At the HSE06 level, the Ru_i defect in GaSb shows a closest ruthenium–gallium distance, charge state 0 of 2.60 Å.